Simulation summary

We ran DFT (PBEsol) on the (110) face of B2 FeRh (6.4 Å thick layer) and found that its workfunction is 4.9 eV.
We ran r2SCAN meta-GGA on the (100) face of AuSn2 in Pbca, #61 (7.1 Å thick layer) and found that its workfunction is 4.1 eV.
We ran revPBE on the (001) face of rock-salt TiN in Fm-3m, #225 (4.2 Å thick layer) and found that its workfunction is 2.4 eV. When TiN (Fm-3m) is measured, the work function is 3.74 eV (approximate value).
When the (11-20) face of BiPd in P63/mmc, #194 (13.0 Å thick layer) is calculated with PW91, the workfunction is 4.3 eV.
When the (11-20) face of TiWC in P3m1, #156 (6.0 Å thick layer) is calculated with DFT (PBE), the workfunction is 3.6 eV.
When the (100) face of AgCu2AuSn2 in I4mm, #107 (6.3 Å thick layer) is calculated with DFT (PBE), the workfunction is 4.4 eV.
When the (010) face of Zr4CrN5 in Immm, #71 (6.8 Å thick layer) is calculated with DFT (PBEsol), the workfunction is 2.7 eV.
When the (100) face of orthorhombic NiGe in Pnma, #62 (10.6 Å thick layer) is calculated with DFT-LDA, the workfunction is 4.9 eV.
We ran WC on the (100) face of BaAl4 in I4/mmm, #139 (11.3 Å thick layer) and found that its workfunction is 3.1 eV.
We ran rev-vdW-DF2 on a 2D slab of Fe2PBr in P4mm, #99 (2L) (remark: doubtful) and found that its workfunction is 4.6 eV.
When the (111) face of body-centered cubic K (12.0 Å thick layer) is calculated with DFT (PBEsol), the workfunction is 2.2 eV. In experiments on K (Im-3m), the work function is 2.2 eV (photoelectric).
When a 2D slab of 1T-TiSe2 in P-3m1, #164 (2L) is calculated with r2SCAN meta-GGA, the workfunction is 5.5 eV.